When the reaction C3H4F3S* → C3H4F3* + S* at a full inhibitor layer of CF3C2H4SH (bound by CF3C2H4SH → C3H4SF3* + ½ H2; 5.7 per nm²) on clean Ru(0001) (1.57 nm² cell) is calculated with transition-state theory on rev-vdW-DF2//r2SCAN+rVV10 (remark: r2SCAN+rVV10 missed its lab check on layers' densities and losses; the loss may only thin the layer; the product can fall back, so it assumes a further step that takes 1 s; the products may lie far above their lowest places; with estimated vibrations), the base-10 logarithm of the per-site net rate in s⁻¹ at 150 °C, assuming no competing reactions is -3.6, the base-10 logarithm of the per-site net rate in s⁻¹ at 250 °C, assuming no competing reactions is -3.0, the base-10 logarithm of the per-site net rate in s⁻¹ at 350 °C, assuming no competing reactions is -2.5 and the base-10 logarithm of the per-site net rate in s⁻¹ at 450 °C, assuming no competing reactions is -2.2.
When the reaction C4H12NSi* + H2 → C4H13NSi + H* at a full inhibitor layer of bis(dimethylamino)dimethylsilane (bound by SiMe2(NMe2)2 + H* → SiC4H12N* + C2H7N; 1.9 per nm²) on disordered RuO2 on Ru(0001) with an OH density of 3.8 nm⁻² (ruthenium native-oxide model) (1.57 nm² cell, gas at 10 Pa) is calculated with transition-state theory on r2SCAN+rVV10 (remark: this method missed its lab check on layers' densities and losses; one patch of a glass that a learned potential made; the loss may only thin the layer; the reference surface relaxed to a lower form; with estimated vibrations), the base-10 logarithm of the per-site net rate in s⁻¹ at 150 °C, assuming no competing reactions is -21.2, the base-10 logarithm of the per-site net rate in s⁻¹ at 250 °C, assuming no competing reactions is -15.5, the base-10 logarithm of the per-site net rate in s⁻¹ at 350 °C, assuming no competing reactions is -12.1 and the base-10 logarithm of the per-site net rate in s⁻¹ at 450 °C, assuming no competing reactions is -9.8.